Simulation summary

Q: What does DFT-PBEsol give for RhSi (P213, No. 198) (B20 structure, in shear on (001) along [100], other stresses relaxed) (remark: the same calculation in r2SCAN missed its lab check)?
A: The ideal shear strength (first peak of the true stress) is 12.3 GPa.

Task: estimate the DFT-PBEsol result for Mo3Si (Pm-3n, No. 223) (Cr3Si-type structure, in shear on (011) along [100], other stresses relaxed) (remark: the same calculation in r2SCAN missed its lab check; in r2SCAN an instability sets in before the peak).
Answer: ideal shear strength (first peak of the true stress) 23.5 GPa

Q: What does DFT-PBEsol give for an ordered alloy with bismuth at a site fraction x = 1/8 on the phosphorus sublattice of InP (F-43m, No. 216) (neutral In8P7Bi cell of symmetry F-43m, in shear on (111) along [11-2], other stresses relaxed) (remark: not checked against measurements; earlier instabilities weren't tested)?
A: The ideal shear strength (first peak of the true stress) is 2.75 GPa, the engineering shear strain at the peak stress is 19.2 % and the change in the ideal shear strength from the pure host's is -30.9 %.

Task: estimate the DFT-PBEsol result for Si2N2O (Cmc21) (sinoite structure, axes c < b < a, in shear on (100) along [001], other stresses relaxed) (remark: the same calculation in r2SCAN missed its lab check).
Answer: ideal shear strength (first peak of the true stress) 16.0 GPa

Task: estimate the DFT-r2SCAN result for TaAl3 (I4/mmm) (D022 structure, under a constant hydrostatic pressure of 8 GPa, in shear on (001) along [010], other stresses relaxed, stress and strain counted from the hydrostatic state) (remark: not checked against measurements; in r2SCAN an instability sets in before the peak).
Answer: ideal shear strength (first peak of the true stress) 23.8 GPa and engineering shear strain at the peak stress 28 %

Q: What does DFT-r2SCAN give for NbP (I41md, No. 109) (NbAs-type structure, in shear on (001) along [110], other stresses relaxed) (remark: this method missed its lab check)?
A: The ideal shear strength (first peak of the true stress) is 17.3 GPa and the ratio of the ideal strength to the shear modulus is 0.156.

Task: estimate the DFT-r2SCAN result for Al3Sc (Pm-3m) (L12 structure, in shear on (110) along [1-10], other stresses relaxed) (remark: this method missed its lab check).
Answer: ideal shear strength (first peak of the true stress) 10.4 GPa and ratio of the ideal strength to the shear modulus 0.124

Task: estimate the DFT-r2SCAN result for TiAl (P4/mmm, No. 123) (L10 structure, in shear on (110) along [1-10], other stresses relaxed) (remark: this method missed its lab check; run without spin, though a magnetic state lies lower at the highest stress).
Answer: ideal shear strength (first peak of the true stress) 7.78 GPa and ratio of the ideal strength to the shear modulus 0.156

Task: estimate the DFT-r2SCAN result for ZrAl3 (I4/mmm, No. 139) (D023 structure, in shear on (010) along [100], other stresses relaxed) (remark: this method missed its lab check).
Answer: ideal shear strength (first peak of the true stress) 18.1 GPa and ratio of the ideal strength to the shear modulus 0.162

Q: What does DFT-r2SCAN give for TiO2 (I41/amd) (anatase structure, in shear on (010) along [100], other stresses relaxed) (remark: this method missed its lab check; in r2SCAN an instability sets in before the peak)?
A: The ideal shear strength (first peak of the true stress) is 20.8 GPa and the ratio of the ideal strength to the shear modulus is 0.320.

Q: What does DFT-PBEsol give for BeO (P63mc, No. 186) (wurtzite structure, in shear on (10-10) along [-12-10], other stresses relaxed) (remark: the same calculation in r2SCAN missed its lab check)?
A: The ideal shear strength (first peak of the true stress) is 26.7 GPa.

Q: What does DFT-PBEsol give for Ag (Fm-3m, No. 225) (in shear on (001) along [110], other stresses relaxed) (remark: the same calculation in r2SCAN missed its lab check; in r2SCAN an instability sets in before the peak)?
A: The ideal shear strength (first peak of the true stress) is 5.55 GPa.

Q: What does DFT-r2SCAN give for CuAl2 (I4/mcm, No. 140) (C16 structure, in shear on (110) along [1-11], other stresses relaxed) (remark: this method missed its lab check)?
A: The ideal shear strength (first peak of the true stress) is 6.80 GPa and the ratio of the ideal strength to the shear modulus is 0.126.

Task: estimate the RPBE result for CdTe (F-43m, No. 216) (in shear on (001) along [110], other stresses relaxed) (remark: the same calculation in r2SCAN missed its lab check).
Answer: ideal shear strength (first peak of the true stress) 3.59 GPa

Task: estimate the DFT-PBEsol result for NbSi2 (P6222, No. 180) (C40 structure, in shear on (0001) along [01-10], other stresses relaxed) (remark: the same calculation in r2SCAN missed its lab check).
Answer: ideal shear strength (first peak of the true stress) 21.9 GPa

Q: What does DFT-r2SCAN give for CdS (P63mc, No. 186) (wurtzite structure, in shear on (0001) along [2-1-10], other stresses relaxed) (remark: this method missed its lab check)?
A: The ideal shear strength (first peak of the true stress) is 2.71 GPa and the ratio of the ideal strength to the shear modulus is 0.182.

Task: estimate the RPBE result for Ni (Fm-3m, No. 225) (in shear on (111) along [1-10], other stresses relaxed) (remark: the same calculation in PBEsol missed its lab check).
Answer: ideal shear strength (first peak of the true stress) 5.84 GPa